Calculated properties

SnF2⁻(g) → SnF⁻(g) + F(g) | ωB97M-V//ωB97X-D3(BJ) (remark: not checked against measurements) | dissociation energy at 0 K 5.23 eV
polar orthorhombic HfO2 with Sn substituting for 6.25% of the cations, (111) film, +2% biaxial strain, Hf30Sn2O64 SQS cell, single domain, axis 1 = long axis, axis 3 ∥ P (fluorite reference) | PBEsol (remark: not checked against measurements) | C11 251 GPa | C22 365 GPa | C33 361 GPa | C23 106 GPa | C13 57 GPa | C12 88 GPa